Calculated properties

niobium phosphide in I4_1md, freestanding [110]-oriented nanowire, 0.42 nm in diameter,, 4-atom Nb2P2 repeat unit
functional: PBEsol on rescaled r2SCAN geometries
remark: not checked against measurements; the relaxation wasn't fully converged
formation energy per atom relative to the parent bulk crystal at 0 K: 2.143 eV/atom
excess energy normalized by the nominal surface area at 0 K: 2.26 J/m2